Calculated properties

* LaCu2Ga3 [P6/mmm]: HSE06 V/N 17.6 Å³ per atom
* Al₃Cu₂ScZnZr₂ [No. 38]: r²SCAN+D3(BJ) V/N 16.6 Å³ per atom